Compound, Symmetry, Method, Remark, Heat of formation [eV atom⁻¹]
Mg2Hg3Zn2Se7, R3m, BLYP, doubtful: it includes the strain energy of another functional's geometry, -0.74